Simulation summary

## HfSiO4 [I41/amd], Bi on Hf's site, net spin 1 μB at charge 0 and 0 μB at charge -1
HISS results
remark: such values missed their lab check
E_em for electron capture at q = 0 (vertical, if radiative): 4.56 eV
Franck-Condon photoionization energy for electron release from charge -1: 6.67 eV
vertical photoluminescence energy for hole capture at charge -1: 1.54 eV
E_opt (vertical), hole photoionization to the valence band from charge 0: 3.65 eV

## 4H-SiC [P63mc], Ge on Si's site next to a vacancy of Si, on the hexagonal site of Si and the hexagonal site of Si, net spin 3 μB at charge -1 and 2 μB at charge -2, in a metastable form at charge -2
DD-r2SCAN results
remark: the spin is unsure; the pair isn't bound at some charges; such values missed their lab check
E_em for electron capture at q = -1 (vertical, if radiative): 0.46 eV
Franck-Condon photoionization energy for electron release from charge -2: 1.22 eV
vertical photoluminescence energy for hole capture at charge -2: 2.29 eV
E_opt (vertical), hole photoionization to the valence band from charge -1: 3.04 eV

## hexagonal La2O3, Fe substitutional on La, spin magnetic moments of 5 and 4 μB in charge states 0 and -1, respectively
r2SCAN meta-GGA results
remark: such energies were too low in their lab check
E_em for electron capture at q = 0 (vertical, if radiative): 0.40 eV
Franck-Condon photoionization energy for electron release from charge -1: 3.15 eV

## HfZrO4 [Pc], W on Hf's site next to interstitial H, net spin 2 μB at charge -1 and 1 μB at charge -2, in a metastable form at charge -2
r2SCAN meta-GGA results
remark: the host also self-traps holes; such energies were too low in their lab check
vertical photoluminescence energy for hole capture at charge -2: 2.78 eV